## ZrGaCd2 (space group I4/mmm)
PET-OMAD-S (machine-learned potential) results
lowest zone-centre optic mode frequency (negative when imaginary): 60.31 cm-1

## K2ThGeSeS3 (space group Pm)
DFT-PBEsol results
ΔH_f: -1.3 eV atom⁻¹

## ZrS2Br2 (space group C2/m)
DFT (LDA) results
calculated E_g^dir: 1.325 eV

## TaW2Mo3 (space group P4/mmm)
MS-B86bl results
N(E) within ~0.2 eV of E_F: 0.482 states/eV per atom

## K3InBr4 (space group I4/mmm)
DFT-r2SCAN results
hole effective mass (harmonic mean over directions): 0.428 mₑ

## ordered CaSe0.8Te0.2 (space group I4/m)
M06 results
calculated E_g^dir: 4.201 eV

## CuNbVO6 (space group P1)
DFT-HSE06 results
net magnetic moment μ: 0.1 μB/atom

## Zr2PtAu (space group P4/mmm)
PET-MAD-S 1.6 (machine-learned potential) results
remark: doubtful: it relaxed to a cell whose proportions differ from the given one's by over 8%
volume: 19 Å³/atom

## SrCaI4 (space group P2/m), +1% biaxial strain in the (100) plane
rev-vdW-DF2 results
E_strained − E_unstrained: 0.795 meV/atom
mean in-plane stress (negative in compression): 0.290 GPa

## ordered Mg0.5Zn0.5Hf2 (space group P4/mmm)
HSEsol results
calculated band gap: 0.0 eV

## Na2LaBiTeS3 (space group Pm), +0.5% uniaxial strain along [001]
DFT-r2SCAN results
lattice constant a: 7.338 angstrom
cell length b: 4.233 angstrom
c-axis length: 7.446 angstrom
D_calc: 4.745 g/cm³
average nearest-neighbor distance: 2.877 angstrom
shortest bond length from Bi to its first coordination sphere: 2.812 angstrom

## PbGeSi (space group C2/m)
vdW-DF-cx results
remark: doubtful: it includes the strain energy of another functional's geometry
ΔH_f: 0.3 eV atom⁻¹

## HfAgGa (space group P-6m2), on the lattice of HfPdGa
DFT-PBEsol results
remark: without LO-TO splitting
highest optical phonon frequency at Γ: 243 cm-1

## Mg2Y2LuIn (space group P-3m1), -0.75% biaxial strain in the (0001) plane
rev-vdW-DF2 results
volume: 26 Å³/atom

## Ca4BiTe2Cl (space group I4/mmm)
BLYP results
remark: doubtful: it includes the strain energy of another functional's geometry
ΔH_f: -1.6 eV atom⁻¹

## K2RhO2F (space group P-3m1)
SOGGA11 results
remark: without LO-TO splitting
highest optical phonon frequency at Γ: 462 cm-1